## Pd2Pt2Cd8Mg3Zn in Fmm2
r2SCAN results
remark: doubtful: it includes the strain energy of another functional's geometry
mixing enthalpy with respect to Pmm2 PdPtCd4Zn2 and Pmm2 PdPtCd4Mg2: -2.913 meV/atom

## trigonal ordered Ga0.25Al0.75N in P3m1, germanium incorporated on the gallium sublattice, 1/4 substitution
PBEsol results
lattice parameter a: 3.137 angstrom
c: 10.14 angstrom
⟨d⟩ from the doped site to its 4 NNs: 1.948 angstrom
relative change in volume per atom: 1.072 %